{"formula": "the reaction (CH3)2NNH2* → N(CH3)2* + NH2* on Ir(111) precovered with 2.9 CH2CHCH2 per nm²", "case": "1.03 nm² cell", "xc": "optB88-vdW//rev-vdW-DF2", "remark": "the same calculation in rev-vdW-DF2 missed its lab check on clean surfaces' barriers; the layer rearranges into a higher form than its reference, and a lower one may exist; any barrier to entering the layer is left out", "energy of the transition state relative to the gas-phase reactant [eV]": -0.83}